Calculated properties

With RPBE//r2SCAN+rVV10, we obtain for the reaction Ti(OiPr)4 → Ti(OiPr)3* + OiPr* (dissociative adsorption) on bare monoclinic-phase ZrO2(-111) (1.33 nm² cell) (remark: r2SCAN+rVV10 missed its lab check on barriers; a higher saddle may lie on the way; the saddle covers only a later part of the step) an E_act (adsorbed reactants → TS) of 0.69 eV and an energy of the activated complex with the isolated reactants taken as zero of 0.46 eV.
With PBEsol, we obtain for the band of the C-H stretch of CH3 bonded to C (the lower in wavenumber of 2 such; one mode per cell) at the reacting site before the step Et* + H* → C2H6 (earlier: C2H6 dissociates at a bond to H) on bare Rh(111) surface (1.0 nm² cell) (remark: such values missed their lab check in r2SCAN+rVV10) a band position (harmonic approximation) of 2462 cm-1.
With r2SCAN-D4/SMD//B3LYP-D4, we obtain for the hydrolysis of the Si–H bond of the silicon cluster model SiH(SiH3)(OH)-H in water (3 further explicit waters, in pure water, associative path) (remark: this method missed its lab check; the change with temperature is unreliable) a log10 of the Eyring rate constant per bond (s⁻¹) in pure water at 80 °C of -0.3 and a log10 of the Eyring rate constant per bond (s⁻¹) in pure water at 160 °C of 0.6.
With PBEsol, we obtain for a single Nb adatom on monolayer 1T-HfS2 (remark: the same calculation in r2SCAN+rVV10 missed its lab check on barriers) a lowest-barrier direction's hop activation energy of 1.407 eV.
Calculations on cobalt monoaluminide (CoAl) in #221 (in tension along [110], other stresses relaxed) with r2SCAN (remark: run without spin, though a magnetic state lies lower at the highest stress; past the first instability in r2SCAN) yield a minimum Co–Al distance at maximum stress among atoms that are neighbors in the unstrained crystal of 2.39 Å, a maximum Co–Al bond length at peak stress (bonds as defined in the unstrained crystal) of 2.84 Å, a shortest Co–Co bond length at peak stress among bonds present in the unstrained crystal of 2.72 Å, a maximum Co-Co distance at maximum stress among pairs that are neighbors at zero strain of 3.17 Å, a shortest Al–Al bond length at peak stress among bonds present in the unstrained crystal of 2.72 Å and a maximum Al-Al distance at maximum stress among pairs that are neighbors at zero strain of 3.17 Å.
With r2SCAN+rVV10//rev-vdW-DF2, we obtain for HI adsorbed on the F-precovered (14.5 nm⁻²), Si-terminated (112) surface of tetragonal WSi2 (1.24 nm² cell) (remark: the same calculation in rev-vdW-DF2 missed its lab check on clean surfaces; the surface itself rearranges; the layer rearranges into a lower form than its reference; the layer has a lower arrangement that the search missed; may include a further rebuilding of the surface) a surface binding energy of the adsorbate, E_b (negative if bound) of -0.27 eV.
With r2SCAN, we obtain for an O atom (bonded to 2 In and 1 Ga; 3.74 Å from the defect) at an O vacancy holding one H (charge -1; as H on metal; the missing O was bonded to 2 In and 1 Ga; nearest metals Ga at 1.5 Å, In at 1.8 Å, In at 2.3 Å, Ga at 3.0 Å and Ga at 3.3 Å) in a-InGaO (In:Ga = 1:1) (remark: not checked against measurements; a learned potential made the glass; it may ionize in a larger cell; metals trap two of the electrons, and in HSE06 such forms are almost never as stable as charge +1; without the cell's charged background, about 0.2 eV higher per unit of positive charge; with the core hole its sign may differ) an initial-state O 1s core-level binding energy shift relative to the O average in the defect-free film of 0.11 eV and an initial-state oxygen 1s core-electron binding energy minus that of the same atom without the defect of -0.15 eV.
With r2SCAN, we obtain for the point defect N_{Se} in MgZn7Se8 in #216 (an ordered alloy, on the 16e site with 3 Zn + 1 Mg neighbours at a mean 2.47 Å) a Bader charge of the N atom in charge state -1 of -1.67 e.
With PBEsol on r2SCAN geometries, we obtain for Pt substituted at the Pd position in non-crystalline Pd80Si20 (mean over sites) (remark: not checked against measurements; a learned potential made the glass) a substitutional energy with respect to bulk platinum and bulk palladium of 0.06 eV.
With r2SCAN, we obtain for an O atom (bonded to 3 Ga; 3.54 Å from the defect) at an O vacancy holding two H (charge +2; as one H on metal and a hydroxyl; the missing O was bonded to 3 Ga; nearest metals Ga at 1.9 Å, Ga at 2.3 Å, Ga at 2.5 Å, Ga at 2.7 Å and Ga at 2.9 Å) in amorphous form of Ga2O3 (remark: not checked against measurements; a learned potential made the glass; without the cell's charged background, about 0.2 eV higher per unit of positive charge; with the core hole its sign may differ) an initial-state O 1s core-level binding energy shift relative to the O average in the defect-free film of 0.76 eV and an initial-state oxygen 1s core-electron binding energy minus that of the same atom without the defect of 0.99 eV.
Calculations on the reaction Si-O + HBr → Si-Br + H-O of one molecule with one Si-O bond in glassy SiO_x at x = 1.75 (Si40O70 structural model) (at one 1.64 Å bond picked for a low product, with the attacked Si bonded to 4 O, and the leaving O to 2 Si at an angle of 128° to the bond, with the molecule beside it, before it reacts) with r2SCAN+rVV10 (remark: the glass is a bond-switching model) yield a Si···O separation of the attacked centre and the leaving atom of 1.63 Å, a distance from the molecule-derived Br to the attacked Si site of 3.57 Å, a Br–H distance (Br from the molecule, H the transferred atom) of 1.43 Å and a distance d(O–H) between the leaving and transferred atoms of 4.30 Å.
Calculations on a (100) superlattice of anatase TiO2 and GeO2 (2 and 2 cation planes in turn, stress-free, space group Pmna, the ideal anatase cell's axes) with PBEsol on r2SCAN+rVV10 geometries (remark: this method missed its lab check) yield an ion-clamped dielectric constant in the a direction of 5.27, a high-frequency dielectric constant along b of 5.40 and an optical permittivity ε_∞ along c of 5.24.
With r2SCAN on HSE06 geometries, we obtain for the point defect Pt_{Ga} in gallium mononitride (GaN) (charge -1, spin 1, about C3v symmetry, nucleus: Ga with 4 N at 1.90 to 1.96 Å, 3.42 Å from the atom with the most spin, mean of 3 alike) (remark: the isotropic part lacks core polarization; in a test radical the isotropic part was over 25% off the all-electron value) a Fermi contact term for ⁶⁹Ga of -18.1 MHz and a dipolar hyperfine coupling T(⁶⁹Ga) (A∥ = A_iso + 2T) of 0.66 MHz.
Calculations on Nb substituted at the Cu position in non-crystalline Cu50Ta50 (mean over sites) with r2SCAN (remark: this method missed its lab check; a learned potential made the glass; only 1 site gave a value; sites were chosen for an easy hop of the host's atom) yield an excess activation energy of vacancy-mediated hopping over Cu's own (hop barrier difference less vacancy binding) of -0.33 eV.
With r2SCAN+rVV10, we obtain for ZB Al0.67Sc0.33N containing 4.17% magnesium and 4.17% titanium (cation basis) (stress-free, one quasi-random Al28Sc16Ti2Mg2N48 cell) (remark: not checked against measurements) an a of 4.553 Å.
Calculations on an Ni atom dissolved interstitially in amorphous ZnSnO3 (charge +2, mean over cells) with r2SCAN+rVV10 on r2SCAN geometries (remark: not checked against measurements; a learned potential made the glass; a lower path may be missing) yield a migration energy barrier to a distance of 10 Å, referenced to the lowest site of 1.94 eV.
With HSE06, we obtain for Lu on Hf's site next to Sc on Hf's site in monoclinic HfO2 in P21/c (charge -1, spin 1/2, about C1 symmetry, nucleus: O with 2 Hf at 2.00 to 2.09 Å and 1 Lu at 2.14 Å, 2.88 Å from the atom with the most spin) (remark: this charge is never the stable one) a ¹⁷O isotropic hyperfine coupling constant of -4.06 MHz, a ¹⁷O dipolar hyperfine coupling T (A∥ = a_iso + 2T) of -3.66 MHz, an oxygen-17 quadrupole coupling constant (QCC) of 0.99 MHz, a η_EFG of 0.13, a N↑ − N↓ in the atom's Voronoi cell of 0.019 electrons and a site-projected net spin of s character (PAW sphere) of 0.001 electrons.
Calculations on oxygen vacancy (V_O) in the vicinity of the Si2N2O/Si(001) interface (4.0 Å into the amorphous Si2N2O from interface 1, at a site bonded to 2 Si) with HSE06 (remark: one site in one model; one charge is only metastable; this method missed its lab check) yield a (+1/0) charge transition level above the a-Si2N2O VBM of 0.44 eV and a separation between the amorphous Si2N2O conduction-band edge and the +1/0 trap level, E_C − E_t of 4.57 eV.
With r2SCAN, we obtain for Ge diffusion along the symmetrical [1-10] tilt boundary (Σ = 3, (111) boundary plane) in face-centred cubic Cu (remark: this method missed its lab check) a segregation energy from the energetically most favorable site in bulk copper (negative if exothermic) of -0.01 eV.
Calculations on Li hopping between interstitial positions in zirconium boride (ZrB2) in #191 with r2SCAN yield a Bader charge on Li at the saddle point of 0.74 e, a m_Li at the TS of 0 Bohr magnetons, a V_rel (saddle point) of 9.1 Å³, a minimum Li-Zr distance at the transition state of 1.91 Å and a minimum Li-B distance at the transition state of 2.03 Å.
Calculations on the reaction Si-N + H2 → Si-H + H-N of one molecule with one Si-N bond in amorphous Hf2Si2O5N2 network (at one 1.69 Å bond picked as typical, with the attacked Si bonded to 2 O and 2 N, and the leaving N to 3 Si at angles of 120° and 151° to the bond, with the molecule beside it, before it reacts) with r2SCAN+rVV10 (remark: a learned potential made the glass) yield a Si···N separation of the attacked centre and the leaving atom of 1.69 Å, a Si–H distance (attacked atom to the molecule's attacking atom) of 5.02 Å, a distance d(H–H) between the molecule's attacking atom and the atom being transferred of 0.76 Å and a distance d(N–H) between the leaving and transferred atoms of 4.08 Å.
Calculations on an ordered monolayer of the alkyne C14H26 (Si-H* + R-C≡CH → Si-CH=CHR*, R = dodecyl) on Si(110), with one H on each top Si atom with r2SCAN+rVV10 on rev-vdW-DF2 geometries (remark: this kind of calculation missed its lab check) yield an optimal packing density in terms of energy per molecule, comparing 3.19 and 4.79 of 3.19 molecules/nm².
With rev-vdW-DF2, we obtain for the surface reaction cyclo[CH(SiH3)CHCHCHCH]* → cyclo[CH(SiH2)CHCHCHCH]* + H* over the Si-terminated (110) plane of Mo5Si3 (remark: not checked against measurements) a surface reaction energy ΔE, each adsorbate in its own cell of -0.86 eV.
Calculations on a V_O–2F complex near the SiO2/GaN(1-100) interface (0.7 Å into the amorphous SiO2 from interface 1) with HSE06 (remark: one site in one model; this method missed its lab check) yield an E_t − E_v (+1/0), GaN of 1.02 eV.
With optB86b-vdW, we obtain for a 6-layer stack of WSe2 in AbA BcB CaC AbA CaC AbA stacking (sites lettered from the bottom, anions in capitals) (remark: not checked against measurements) a difference in mean electrostatic potential at the atomic sites (layer 2 minus layer 1, counted from the bottom) of -41.0 mV, a difference in mean electrostatic potential at the atomic sites (layer 3 minus layer 2, counted from the bottom) of -50.6 mV, a difference in mean electrostatic potential at the atomic sites (layer 4 minus layer 3, counted from the bottom) of -48.7 mV, a difference in mean electrostatic potential at the atomic sites (layer 5 minus layer 4, counted from the bottom) of 47.5 mV and a difference in mean electrostatic potential at the atomic sites (layer 6 minus layer 5, counted from the bottom) of -57.2 mV.
Calculations on the Hf_{La}–N_{O} pair in A-type lanthanum sesquioxide (charge +1, spin 1/2, on the O site with 6 La at a mean 2.73 Å, about C1 symmetry, nucleus: La with 7 O at 2.35 to 2.85 Å, 4.83 Å from the atom with the most spin) with DD-PBE0 on HSE06 geometries (remark: this charge is never the stable one; the isotropic part lacks core polarization) yield an isotropic hyperfine constant a_iso of ¹³⁹La of 9.86 MHz and an axial component T of the ¹³⁹La A-tensor (A∥ = a_iso + 2T) of 1.60 MHz.
Calculations on the elementary step CH3CHC* → CH2CHC* + H* on the Al/Cu-terminated η2-CuAl(001) surface, with cell axes ordered b < c < a with harmonic transition-state theory on rev-vdW-DF2 (remark: this method missed its lab check on barriers; the barrier may be too low, as DFT didn't follow the whole path) yield a 200 °C forward rate constant, log10(k/s⁻¹) of 1.3, a 300 °C forward rate constant, log10(k/s⁻¹) of 3.2, a 400 °C forward rate constant, log10(k/s⁻¹) of 4.5 and a log10 of the reverse rate coefficient in s⁻¹ per surface site at 300 °C, for unit coverages of the reacting species of 4.8.
With DD-RSH-CAM, we obtain for a vanadium dopant on an Al site in YAl3N4 in #8 (an ordered alloy, on the 2a site with 4 N neighbours at a mean 1.95 Å) (remark: this method missed its lab check on levels) a FWHM at room temperature of the luminescence from electron capture by a centre of charge +1 of 0.69 eV.
With r2SCAN, we obtain for Sn diffusion via vacancies in titanium diboride (TiB2) in #191 (on Ti's site, paired with a vacancy of Ti) (remark: this method missed its lab check; may not be converged with the cell's size; an upper bound) a Q at fixed vacancy concentration of 5.19 eV.
Calculations on a single As vacancy near where Al2O3 meets the Ga-terminated (001) face of GaAs (4.7 Å into the GaAs from interface 1, the upper cation-terminated (001) face of GaAs against Al2O3, at a site bonded to 4 Ga) with HISS (remark: one site in one model; the same calculation in HSE06 missed its lab check) yield an effective Hubbard correlation energy U of the defect at charge +1 of 0.91 eV and an effective Hubbard correlation energy U of the defect at charge 0 of -0.03 eV.
With r2SCAN+rVV10, we obtain for one NH3 molecule in amorphous TiSi2O6 network (at one cell's bottleneck, in a ring of 3 Ti, 3 Si and 6 O atoms, centred 1.84 Å from the nearest atom of the undisturbed glass, closest contact H to O 2.00 Å, at the transition state) (remark: a learned potential made the glass) an ω_harm of the guest (highest mode, fixed host) of 3610 cm-1, a 2nd highest guest harmonic frequency in the frozen-host approximation of 3560 cm-1, a 3rd highest harmonic vibrational wavenumber of the guest in the rigid glass of 3460 cm-1, a 4th highest harmonic vibrational wavenumber of the guest in the rigid glass of 1660 cm-1, a 5th highest harmonic vibrational wavenumber of the guest in the rigid glass of 1610 cm-1 and a 6th highest harmonic vibrational wavenumber of the guest in the rigid glass of 1230 cm-1.
With TASK, we obtain for an O vacancy with 2 of its neighboring O swapped for 2 N, near the a-ZrO2/a-Al2O3 interface (0.1 Å into the amorphous Al2O3 from interface 1) (remark: one site in one model; involves a charge at which two N have bonded as N2 or its anion; a nearby site is lower; a lower state of another sort isn't counted; includes a wider rearrangement of the stack; an unsure charge correction; the same calculation in HSE06 missed its lab check) a (+6/+4) charge transition level above the a-ZrO2 VBM of 1.57 eV.